First-principles data

| Formula | System | Theory | Remark | Nearest-neighbor distance from the molecule's S to surface H [angstrom] | sum of the Bader net atomic charges over the adsorbed molecule [e] |
|---|---|---|---|---|---|
| methylated amorphous SiO2 (a model of SiOCH), with 2.8 Si-CH3 and 1.4 OH per nm² | diethyl sulfide adsorbed, 1.45 nm² cell | r2SCAN+rVV10 | one patch of a glass that a learned potential made; the slab may have a lower form | 2.20 | 0.06 |